Computed values

Calculations on MgSb4Te7 [P-3m1] with HSE06 with spin–orbit coupling yield an undoped thermopower at room temperature with ∇T along a of -55 μV K⁻¹, an undoped thermopower at 600 K with ∇T along a of -73 μV K⁻¹ and an undoped thermopower at 900 K with ∇T along a of -57 μV K⁻¹.